Simulation summary

r2SCAN predicts that Ge on Al's site next to Hf on Al's site in wurtzite AlN [P63mc] (charge 0) (remark: such values missed their lab check, which had only other elements) has an average change in aluminum 2p binding energy from its perfect-crystal value for 2 atoms 2.8 Å from the defect center (initial-state approximation) of 0.18 eV, an Al 2p E_B(defective) − E_B(pristine) in the initial-state picture for an atom 2.9 Å from the defect centre of -0.27 eV, an average change in aluminum 2p binding energy from its perfect-crystal value for 2 atoms 3.4 Å from the defect center (initial-state approximation) of 0.19 eV, an Al 2p E_B(defective) − E_B(pristine) in the initial-state picture for an atom 3.7 Å from the defect centre of -0.05 eV and an Al 2p E_B(defective) − E_B(pristine) in the initial-state picture for an atom 3.9 Å from the defect centre of -0.12 eV. r2SCAN gives the (Mg_{Al} + N_{O}) complex in alpha-Al2O3 [R-3c, no. 167] (charge state +2) (remark: such values missed their lab check, which had only other elements) an Al 2p E_B(defective) − E_B(pristine) in the initial-state picture for an atom 2.2 Å from the defect centre of 1.10 eV, an Al 2p E_B(defective) − E_B(pristine) in the initial-state picture for an atom 2.4 Å from the defect centre of 0.94 eV, an Al 2p E_B(defective) − E_B(pristine) in the initial-state picture for an atom 2.9 Å from the defect centre of 0.93 eV and an Al 2p E_B(defective) − E_B(pristine) in the initial-state picture for an atom 3.2 Å from the defect centre of 1.10 eV. r2SCAN gives the (F_{O} + Sr_{La}) complex in rhombohedral AlLaO3 (charge state 0) (remark: such values missed their lab check, which had only other elements) an average change in aluminum 2p binding energy from its perfect-crystal value for 2 atoms 2.5 Å from the defect center (initial-state approximation) of 0.26 eV.